- CF* on Ru(0001): rev-vdW-DF2 total net Bader charge summed over the adsorbate atoms -0.51 e, ΔΦ upon adsorption (1 adsorbate per 1.02 nm²) 0.15 eV, highest-frequency harmonic mode of the adsorbate 1073 1/cm
- butanal adsorbed on amorphous SiO2 with 4.1 OH per nm², coverage 0.69 per nm², intact: r2SCAN+rVV10 (remark: one small patch, and a learned potential made the glass; the surface is metastable, as it has a lower form; at best metastable, as a reacted form is lower in r2SCAN+rVV10) q_ads (Bader, net) 0.05 e, vacuum-level change caused by the adsorbate 0.20 eV
- otherwise clean buckled-dimer Ge(100)-p(2×2) slab with adsorbed atomic N, coverage 0.78 per nm²: r2SCAN+rVV10 (remark: the gap nearly closes, so it's sensitive to the cell and method; a bond of the surface opens) q_ads (Bader, net) -1.49 e, vacuum-level change caused by the adsorbate -0.01 eV, magnitude of the net Hirshfeld spin moment on the adsorbate 0.13 μ_B
- Al(CH3CH(CH3)O)(N(CH3)2) adsorbed on Al-terminated γ-TiAl(110): rev-vdW-DF2 total net Bader charge summed over the adsorbate atoms -0.81 e, ΔΦ upon adsorption (1 adsorbate per 1.37 nm²) -0.88 eV, highest-frequency harmonic mode of the adsorbate 3014 1/cm
- H2O adsorbate on NH2/NH-terminated β-Si3N4(0001) (6.0 NH2 nm⁻², 6.0 NH nm⁻²), coverage 0.67 per nm², intact: r2SCAN+rVV10 q_ads (Bader, net) -0.07 e, vacuum-level change caused by the adsorbate 0.38 eV
- atomic O adsorbed on a free sheet of graphene, coverage 0.77 per nm²: r2SCAN+rVV10 q_ads (Bader, net) -0.87 e, Δφ upon adsorption 0.34 eV, magnitude of the net Hirshfeld spin moment on the adsorbate 0.00 μ_B
- SiClF on Si-terminated Mo5Si3(110): rev-vdW-DF2 total net Bader charge summed over the adsorbate atoms -0.22 e, ΔΦ upon adsorption (1 adsorbate per 1.01 nm²) 0.51 eV, highest-frequency harmonic mode of the adsorbate 804 1/cm
- BCl3 on an a-HfO2 slab with a surface density of 6.7 F per nm², coverage 0.84 per nm², intact: r2SCAN+rVV10 (remark: one small patch, and a learned potential made the glass; the surface is metastable, as it has a lower form) q_ads (Bader, net) 0.06 e, vacuum-level change caused by the adsorbate 0.45 eV
- CH3C* on TiSi2(131) (C54 phase, Si/Ti termination, cell with a < b < c): rev-vdW-DF2 total net Bader charge summed over the adsorbate atoms -1.45 e, ΔΦ upon adsorption (1 adsorbate per 1.11 nm²) -0.21 eV, highest-frequency harmonic mode of the adsorbate 2988 1/cm
- Al(CH3)Cl on the mixed aluminum/scandium-terminated Al3Sc (111) surface: rev-vdW-DF2 total net Bader charge summed over the adsorbate atoms -0.35 e, ΔΦ upon adsorption (1 adsorbate per 1.16 nm²) 0.03 eV, highest-frequency harmonic mode of the adsorbate 3025 1/cm
- CH3NH on the mixed silicon/titanium-terminated Ti5Si3 (0001) surface: rev-vdW-DF2 (remark: the program warned about an electronic state) total net Bader charge summed over the adsorbate atoms -0.67 e, ΔΦ upon adsorption (1 adsorbate per 1.44 nm²) -0.42 eV, highest-frequency harmonic mode of the adsorbate 3072 1/cm
- Rh(EtCp)(CO) adsorbed on Rh(111): rev-vdW-DF2 total net Bader charge summed over the adsorbate atoms 0.12 e, ΔΦ upon adsorption (1 adsorbate per 1.57 nm²) -0.80 eV, highest-frequency harmonic mode of the adsorbate 3158 1/cm
- SiHN(CH3)2* on Mo(111): rev-vdW-DF2 total net Bader charge summed over the adsorbate atoms -0.60 e, ΔΦ upon adsorption (1 adsorbate per 1.2 nm²) -0.42 eV, highest-frequency harmonic mode of the adsorbate 2980 1/cm
- CH3N(CH3)CH2CN(CH3)CH3 on the mixed aluminum/nickel-terminated NiAl (110) surface: rev-vdW-DF2 total net Bader charge summed over the adsorbate atoms -1.21 e, ΔΦ upon adsorption (1 adsorbate per 0.94 nm²) -1.60 eV, highest-frequency harmonic mode of the adsorbate 3035 1/cm
- Pt(MeCp)Me3 adsorbed on fluorinated α-Al2O3(0001), with 15.3 bridging F per nm², coverage 0.73 per nm², intact: r2SCAN+rVV10 q_ads (Bader, net) 0.03 e, vacuum-level change caused by the adsorbate -0.02 eV
- RuCp2 adsorbed on AlN(0001), with NH2 on three in four of the top Al atoms and NH3 on the rest, coverage 1.00 per nm², intact: r2SCAN+rVV10 (remark: the slab has an unscreened polarization field) q_ads (Bader, net) -0.01 e, vacuum-level change caused by the adsorbate 0.13 eV
- CHNH2* on Ni(111): rev-vdW-DF2 total net Bader charge summed over the adsorbate atoms -0.22 e, ΔΦ upon adsorption (1 adsorbate per 0.85 nm²) -0.98 eV, highest-frequency harmonic mode of the adsorbate 3387 1/cm
- WH2(cyclo[CCHCHCHCH])Cp adsorbed on W(110): rev-vdW-DF2 total net Bader charge summed over the adsorbate atoms -1.17 e, ΔΦ upon adsorption (1 adsorbate per 1.78 nm²) -0.85 eV, highest-frequency harmonic mode of the adsorbate 3162 1/cm
- AlEt3 adsorbed on bare Pt(111), coverage 0.94 per nm², intact: r2SCAN+rVV10 (remark: at best metastable, as a reacted form is lower in r2SCAN+rVV10) q_ads (Bader, net) 0.27 e, Δφ upon adsorption -0.50 eV
- F adatom on GaN(0001) with 3/4 of the top-layer Ga atoms capped by NH2 and 1/4 by NH3, coverage 0.95 per nm²: r2SCAN+rVV10 (remark: the slab has an unscreened polarization field; at best metastable, as a reacted form is lower in r2SCAN+rVV10) q_ads (Bader, net) -0.80 e, vacuum-level change caused by the adsorbate 0.78 eV, magnitude of the net Hirshfeld spin moment on the adsorbate 0.01 μ_B
- BuSH adsorbed on TiN(111), with a full layer of O in the places of the next N, coverage 1.08 per nm², intact: r2SCAN+rVV10 (remark: an idealized termination) q_ads (Bader, net) 0.19 e, Δφ upon adsorption -1.19 eV
- MeOH adsorbed on Si(100)-(2×1), with one OH and one H on each dimer, and every OH on the same side of the row, coverage 0.85 per nm², intact: r2SCAN+rVV10 q_ads (Bader, net) 0.01 e, vacuum-level change caused by the adsorbate 0.15 eV
- CHCCHCC adsorbed on Al/Co-terminated CoAl(110): rev-vdW-DF2 total net Bader charge summed over the adsorbate atoms -2.09 e, ΔΦ upon adsorption (1 adsorbate per 0.91 nm²) -0.41 eV, highest-frequency harmonic mode of the adsorbate 3033 1/cm
- Ti(OiPr)4 adsorbed on bare cubic TaN(100), distorted, coverage 0.65 per nm², intact: r2SCAN+rVV10 (remark: the thin slab distorts; the surface is metastable, as it has a lower form) q_ads (Bader, net) -1.03 e, Δφ upon adsorption -0.90 eV
- adsorbed C2H4 on CoSi(100) (mixed Co/Si termination, 15.4 Si/nm² preadsorbed), 1.17 nm² cell: rev-vdW-DF2 (remark: the surface itself rearranges) total net Bader charge summed over the adsorbate atoms -1.23 e, work function shift upon adsorption -0.24 eV, highest-frequency harmonic mode of the adsorbate 2978 1/cm
- Rh(C2H4)F5 on the mixed aluminum/rhodium-terminated RhAl (110) surface: rev-vdW-DF2 (remark: some starts fell apart, so it may be short-lived) total net Bader charge summed over the adsorbate atoms -1.90 e, ΔΦ upon adsorption (1 adsorbate per 1.01 nm²) 0.41 eV, highest-frequency harmonic mode of the adsorbate 3158 1/cm
- cyclo-[CH2CH2CH2CHCHCH] on Si-terminated Mo3Si(110): rev-vdW-DF2 total net Bader charge summed over the adsorbate atoms -0.60 e, ΔΦ upon adsorption (1 adsorbate per 1.35 nm²) -0.56 eV, highest-frequency harmonic mode of the adsorbate 3072 1/cm
- CH2CH on a ScSi(010) surface terminated by both Sc and Si atoms (indexed with c < a < b): rev-vdW-DF2 total net Bader charge summed over the adsorbate atoms -0.78 e, ΔΦ upon adsorption (1 adsorbate per 1.16 nm²) 0.20 eV, highest-frequency harmonic mode of the adsorbate 3002 1/cm
- BH3/CoSi2(111), clean surface, Si-Co-Si trilayer termination, coverage 0.91 per nm², intact: r2SCAN+rVV10 q_ads (Bader, net) -0.50 e, Δφ upon adsorption 0.15 eV
- Al(C2H5)Cp adsorbed on Al/Ir-terminated IrAl(110): rev-vdW-DF2 total net Bader charge summed over the adsorbate atoms 0.29 e, ΔΦ upon adsorption (1 adsorbate per 1.02 nm²) -0.89 eV, highest-frequency harmonic mode of the adsorbate 3069 1/cm
- CH3NCHO* on Cu(111): rev-vdW-DF2 total net Bader charge summed over the adsorbate atoms -0.55 e, ΔΦ upon adsorption (1 adsorbate per 0.9 nm²) -0.56 eV, highest-frequency harmonic mode of the adsorbate 2979 1/cm
- AsH3/β-Ga2O3(010) (clean surface), coverage 0.73 per nm², intact: r2SCAN+rVV10 (remark: the surface is metastable, as it has a lower form; at best metastable, as a reacted form is lower in r2SCAN+rVV10) q_ads (Bader, net) 0.23 e, vacuum-level change caused by the adsorbate -0.72 eV